Calculated properties

When TiSiC2 [#115] ((110) biaxial strain, ε = -1%) is calculated with PBEsol on HSE06 bands+SOC (remark: doubtful), the hole mobility at 300 K (mean over directions) is 157.2 cm²/(V s), the hole mobility at 300 K (in the strained plane, on average) is 176.3 cm²/(V s) and the hole mobility at 300 K (normal to the strained plane) is 118.8 cm²/(V s).

We ran PBEsol on HSE06 bands+SOC on AlBNAs [#160] ((0001) biaxial strain, ε = -3%) (remark: doubtful) and found that its hole mobility at 300 K (mean over directions) is 293.1 cm²/(V s), its hole mobility at 300 K (in the strained plane, on average) is 427.0 cm²/(V s) and its hole mobility at 300 K (normal to the strained plane) is 25.29 cm²/(V s).

When wurtzite boron monophosphide ((11-20) biaxial strain, ε = -3.6%) is calculated with PBEsol on HSE06 bands+SOC, the hole mobility at 300 K (mean over directions) is 4019 cm²/(V s) and the hole mobility at 300 K (in the strained plane, on average) is 4312 cm²/(V s). Experimentally, unstrained BP (sphalerite, F-43m) has a hole mobility of 70 cm²/(V s) (300 K, low-temperature form).

When CsAu [Pm-3m] (at 1.5 GPa) is calculated with PBEsol on HSE06 bands+SOC, the hole mobility at 300 K (mean over directions) is 876.1 cm²/(V s).